Calculated properties

| formula | symmetry | case | method | remark | result | measured |
|---|---|---|---|---|---|---|
| SrFe2P4O14 | P-1 | spins alternating (001) planes | SCAN | - | net magnetic moment μ 0.00 μB/atom | - |
| Pd₅In₃ | Pbam, No. 55 | - | PBE | - | longest center-to-vertex distance in the Pd coordination polyhedron 3.417 Å | - |
| rock-salt lutetium bismuthide | Fm3̄m, No. 225 | - | PBEsol+D3(BJ) | - | cell volume per atom 27.6 Å³ per atom | - |
| calcite-type FeBO3 | R-3c | +0.8% uniaxial strain along [0001] | r2SCAN | not the ground state | net magnetic moment μ 1.00 μB/atom | - |
| Ta₂Nb₄C₃ | C2/m, No. 12 | C2/m order with 44% unlike pairs | LDA | - | cell volume per atom 13.5 Å³ per atom | - |
| iron digermanide | Fmmm, No. 69 | at 10 GPa | PBE | - | electronic DOS in a window of about ±0.4 eV centered on the Fermi energy 0.446 states/eV per atom; maximum spin magnetic moment on a single atom 1.179 μ_B | FeGe2 (I4/mcm) at ambient pressure: ordered moment = 1 μB (for Fe, 4.2 K, approximate) |
| Mg₃Cu₂O₄Cl₂ | I4/mmm, No. 139 | - | r2SCAN+D3(BJ) | - | electronic DOS in a window of about ±0.4 eV centered on the Fermi energy 0.138 states/eV per atom | - |
| W₂MoO₉ | Cmmm, No. 65 | - | PBEsol | - | computed minimum vertical band gap 1.019 eV | - |
| KScMo2O8 | P-3m1 | at 1.5 GPa | PBEsol | without LO-TO splitting | maximum zone-center phonon frequency (no LO-TO splitting) 980 cm^-1 | - |
| Sr₂ZrTiO₆ | P4/mmm, No. 123 | - | r2SCAN | - | crystal density 5.190 g/cc; nearest-neighbor distance averaged over all atoms 2.151 Å; lattice parameter a 5.688 Å; c 4.058 Å; average distance from the Zr site to its 6 nearest neighbors 2.060 Å | - |
| YLuAl₂O₆ | I4̄2m, No. 121 | - | MACE-MPA-0 (machine-learned potential) | without LO-TO splitting | maximum zone-center phonon frequency (no LO-TO splitting) 788 cm^-1 | - |
| HfZr₂TiO₈ | I4̄2m, No. 121 | -1.6% uniaxial strain along [001] | PBE | - | energy difference ΔE with respect to the unstrained lattice 2.492 meV/atom; applied uniaxial stress (σ > 0 for tension) -4.317 GPa | - |